First-principles data

r2SCAN+rVV10 gives GaCdHg$_{2}$CuTe$_{5}$ (space group C222$_{1}$) a shear modulus of 17 GPa and a Young's modulus of 46 GPa.